{"formula": "rhombohedral In2Ga2P3Bi", "sg": "R3m", "xc": "PET-OMAD-S (machine-learned potential)", "remark": "without LO-TO splitting", "maximum zone-center phonon frequency (no LO-TO splitting) [cm⁻¹]": 348}
{"formula": "orthorhombic Mg2Zn2S3Se", "sg": "Cmm2", "xc": "GGA-PBEsol", "average volume per atom [Å³ per atom]": 21.6}